Simulation summary

At the G₀W₀@r²SCAN (with r²SCAN's spin-orbit coupling added) level, orthorhombic SrPbO3 shows a calculated direct QP gap (G₀W₀+SOC) of 1.55 eV and a calculated G₀W₀+SOC gap difference Eg(direct) − Eg(fundamental) of 0.00 eV.
According to r²SCAN, rhombohedral Sc4ZrAu5 (R-3m) has an atomic volume of 19.5 Å^3/atom.
According to r²SCAN, monoclinic La4Ni5Cu2 (P2/m) has a bulk modulus of 71 GPa.
According to LDA, InBi2 (P-3m1) has an E_form of 0.04 eV atom⁻¹.
At the r²SCAN level, hexagonal ScPt2Ga4 (P63/mmc) shows a maximum phonon frequency ω_max at the Gamma point (no NAC) of 242 cm⁻¹, a wavenumber of the softest optical phonon of 17 cm⁻¹ and a Sc vibrational wavenumber (in phase with its own images) of 188 cm⁻¹.
According to Meep, on r²SCAN+rVV10 with the gap of HSE06, hexagonal ScNb3Se6 (P6322) has a polarization extinction ratio (PER) of the wire grid at 365 nm of 25.5 dB and a wire-grid transmission for the passed polarisation at 365 nm of 67 %.
At the a learned potential, Reuss's bound at 300 K, on a structure that the potential relaxed and DFT didn't level, cubic Mg3NbNi8Ga3Ge (Pm-3m) shows a KR (300 K, MLIP) of 132.5 GPa.
At the a learned potential, harmonic, on a structure that the potential relaxed and DFT didn't level, NaLi7Be4F16 (Pm) (element: Li) shows a MLIP-predicted lowest ω_opt(Γ) (< 0 if imaginary) of 40 cm⁻¹, a MLIP highest zone-center phonon frequency without the non-analytical correction of 951 cm⁻¹, a minimum phonon frequency over cell-doubling q-points with a machine-learned interatomic potential (negative values denote imaginary frequencies) of 20 cm⁻¹, a frequency of the most unstable phonon mode with a machine-learned interatomic potential (negative, or 0 if all modes are stable) of 0 cm⁻¹, a maximum phonon frequency (machine-learning potential) of 984 cm⁻¹ and a ⟨ωph⟩ (ML potential) of 375 cm⁻¹.